Simulation summary

Rb2TiBr4I2 (No. 12) by M08-HX → calculated Eg 5.10 eV
NbMoSeTe3 (No. 187), -1.5% uniaxial strain along [1-100] by r2SCAN+rVV10 → unit cell dimension a 3.524 Å, lattice constant c 27.59 Å, theoretical density 7.214 g/cm3, average nearest-neighbor distance ⟨dNN⟩ 2.702 Å, shortest Nb–neighbor distance in the first coordination shell 2.611 Å, distance from Nb to its farthest first-shell neighbor 2.782 Å
scandium niobate (No. 65) by HLE16 → hole effective mass (harmonic mean over directions) 2.720 m₀
Sr2CaRuO6 (No. 87), -0.8% biaxial strain in the (001) plane by HSE12s → highest spin magnetic moment among all atomic sites 1.240 μ_B, energy difference ΔE with respect to the unstrained lattice 1.302 meV per atom, half-trace of the in-plane stress tensor (compression negative) -1.972 GPa
C2H9N5S7 (P-1) by rVV10 → bulk modulus K 16 GPa
InGeBi (No. 8) by PBEsol → volume per atom 25.7 Å3/atom
FePt3Ni2 (No. 2), P-1 order by r2SCAN → formation energy -0.18 eV per atom
CrMn2Co (No. 225), +0.8% biaxial strain in the (110) plane by r2SCAN → magnetization M 2.79 μ_B/atom
Ti2Pd2GeSi (No. 26) by r2SCAN → calculated Eg 0.00 eV
H4SnNCl3 (No. 146), on the lattice of H4SnNBr3 by r2SCAN → electron effective mass m* 1.16 m₀
Sr2TaNO3 (No. 71) by HSE06 → unit cell dimension a 4.004 Å, unit-cell parameter b 4.053 Å, lattice constant c 12.65 Å, theoretical density 6.766 g/cm3, average nearest-neighbor distance ⟨dNN⟩ 2.144 Å, shortest N–neighbor distance in the first coordination shell 2.026 Å
Li2VF6 (No. 162) by SevenNet-0 (machine-learned potential) → volume per atom 10.6 Å3/atom
TaVGe (No. 74) by PET-OMat-S (machine-learned potential) → bulk modulus K 186 GPa
KAgO2 (No. 47), -3% biaxial strain in the (001) plane, other dimensions held by r2SCAN → electron effective mass m* 0.73 m₀
Ru2NiCuAl2 (No. 99), at 5 GPa by PET-MAD-S 1.6 (machine-learned potential) → volume per atom 12.3 Å3/atom
BaSr3Cd4Bi4S2 (No. 38), at 1.5 GPa by PBEsol → volume per atom 30.0 Å3/atom
PbAu2SiSe4 (No. 23) by MACE-MPA-0 (machine-learned potential) → lowest zone-centre optic mode frequency (negative when imaginary) -32.79 1/cm
Al8P2As4BiSb (No. 121) by HSE06 → calculated Eg 1.45 eV
yttrium oxytelluride (No. 139), -1% biaxial strain in the (110) plane by PET-OMat-S (machine-learned potential) → volume per atom 19.1 Å3/atom
Cu6AlSn (No. 187) by r2SCAN → formation energy -0.06 eV per atom
La2SnO2 (No. 139) by PBEsol → electronic density of states near the Fermi level (within about 0.2 eV) 0.463 states/eV per atom, modulus of rigidity (Hill average) 31.24 GPa, Young's modulus E in the Hill approximation 79.14 GPa, elastic modulus C11 110.4 GPa, elastic modulus C12 42.06 GPa, elastic modulus C13 35.51 GPa
Ba2Zn2As2O (No. 139) by MACE-MPA-0 (machine-learned potential) → modulus of rigidity (Hill average) 18.81 GPa, Young's modulus E in the Hill approximation 47.41 GPa, elastic modulus C11 66.20 GPa, elastic modulus C12 52.69 GPa, elastic modulus C13 13.23 GPa, elastic modulus C33 38.18 GPa
CoPt4Ni3 (I4/mmm), at 3 GPa by PBEsol → electronic density of states near the Fermi level (within about 0.2 eV) 1.403 states/eV per atom, electron spin polarization in an energy window around EF -56.00 %, highest spin magnetic moment among all atomic sites 1.881 μ_B, magneto-crystalline anisotropy energy per atom (positive values indicate an easy axis) 0.652 meV per atom, magnetocrystalline anisotropy energy density (positive for an easy axis) 8.214 MJ/m³, orbital part of the moment on the most strongly magnetic element 0.079 μ_B
BaCuPS4 (No. 82) by r2SCAN0 → calculated minimum vertical band gap 4.391 eV